Computed values

Formula, Case, Method, Remark, Silicon vacancy migration barrier in the [1-10] direction [eV], Silicon vacancy migration barrier in the [11-6] direction [eV]
Si self-diffusion along the Σ19 (331)[1-10] symmetric tilt grain boundary in diamond-cubic Si, charge state 0, DFT (PBEsol), not checked against measurements; not relaxed in its magnetic state, 0.83, 1.30